InGa3Al2N6 (space group Cm)
functional: PBEsol
minimum first-shell distance around Al: 1.897 Å
maximum distance from Al to its first-shell neighbors: 1.942 Å